We ran HSE06 on BiIn2S4 (P4/nnc) and found that its high-frequency dielectric constant is 6.33, its real part of the refractive index is 2.52, its Δn is 0.018, its R (below E_g) is 0.186 and its electronic polarizability is 28.9 Å³ per formula unit.
We ran r2SCAN+rVV10 on HgMg2Se4Zn (I-42m) and found that its largest phonon frequency in the Brillouin zone is 330 cm⁻¹, its highest zone-centre LO frequency is 330 cm⁻¹, its average phonon frequency ⟨ω⟩ is 161 cm⁻¹, its Θ_D from the first moment of the phonon DOS is 309 K, its widest gap in the phonon density of states is 51 cm⁻¹ and its phonon zero-point energy E_ZP is 29.9 meV/atom.